First-principles data

A Zn atom (bonded to 4 O at 1.95 to 1.99 Å) in amorphous multicomponent oxide with In, Ga and Zn cations in a mole ratio of 2:1:2 (quenched structure 1, no defects) was studied in r²SCAN with semicore states (remark: such values missed their lab check; a learned potential made the glass), where its ⁶⁷Zn quadrupolar coupling constant C_Q equals -10.9 MHz.

Within PBE0-D3(BJ)//ωB97X-D3(BJ), the gas-phase dissociative ionization e⁻ + Ru(C6H6)(chd) → Ru(chd) + C6H6⁺ + 2 e⁻ (chd: 1,3-cyclohexadiene) (remark: not checked against measurements) is found to have a thermodynamic threshold energy at 0 K of 12.09 eV.

Mg-doped Pbcn HfO<sub>2</sub> (3.12 cat.% Mg) with compensating O vacancies on 1.56% of O sites (lattice-matched to the polar phase's (001) plane under -1% biaxial strain, own minimum-energy orientation, cation disorder from a single Hf<sub>31</sub>MgO<sub>63</sub> SQS) was studied in HSE06 on r²SCAN+rVV10 geometries (remark: not checked against measurements), where its energy relative to the polar orthorhombic Pca2_1 film equals 0.5 meV per formula unit.

An O atom (bonded to 1 In, 1 Ga and 1 Zn at 1.80 to 2.10 Å) in amorphous InGaZnO4 of low density (5.24 g/cm³) (defect-free, quenched sample 2) was studied in LAK on r²SCAN geometries (remark: such values missed their lab check; a learned potential made the glass), where its ¹⁷O quadrupole coupling C_Q (eQV_zz/h) equals 4.49 MHz.

Ruthenium in an interstitial position (Ru<sub>i</sub>) in baddeleyite (ZrO<sub>2</sub>) (lowest-energy structure on the migration pathway) was studied in DFT-PBEsol (remark: a rival form or path lies close; not checked against measurements), where its charge-state +4 relaxation volume, Fermi level pinned to the valence band edge equals 6.5 Å^3 and its relaxation volume in charge state +4 with the Fermi level at the conduction band minimum equals 10.3 Å^3.

Within a collision-limit estimate on ωB97M(2)//PBE0-D3(BJ), the gas-phase reaction BCl → B + Cl (remark: not checked against measurements) is found to have an upper-limit estimate of log10(k<sub>∞</sub> / s⁻¹) at T = 200 °C of -40.9, an upper-limit estimate of log10(k<sub>∞</sub> / s⁻¹) at T = 300 °C of -31.0 and an upper-limit estimate of log10(k<sub>∞</sub> / s⁻¹) at T = 400 °C of -24.1.

the dissociation of Ru(TMM)(CO)<sub>3</sub>* into Ru(CO)<sub>3</sub>* and TMM* on Ru(0001) (tmm: trimethylenemethane) was studied in harmonic transition-state theory on r²SCAN+rVV10//rev-vdW-DF2 (remark: the same calculation in rev-vdW-DF2 missed its lab check on barriers; DFT didn't follow the whole path), where its log10 k<sub>f</sub>(200 °C) in s⁻¹ equals 8.6, its log10 k<sub>f</sub>(300 °C) in s⁻¹ equals 9.3, its log10 k<sub>f</sub>(400 °C) in s⁻¹ equals 9.7, its base-10 logarithm of the per-site reverse rate constant in s⁻¹ at 300 °C and unit coverages equals -0.6 and its log10 of the reactive sticking coefficient at 300 °C equals 0.0.

Within r²SCAN+rVV10, the etch step (*Ge)2(*GeH)SiF + HF(g) → (*Ge)(*GeH)SiF2 + *GeH (HF breaking the Si-Ge back bond; Ge in place of three of the site's Si neighbours) on mono-H-terminated Si(100)-(2×1) (one H bonded to each dimer atom) (lateral cell area of 1.18 nm²) (remark: this method missed its lab check on barriers) is found to have an intrinsic activation energy (relative to the adsorbed reactant) of 1.47 eV, an apparent activation barrier relative to the separated reactants of 1.10 eV and a reverse reaction barrier of 1.86 eV.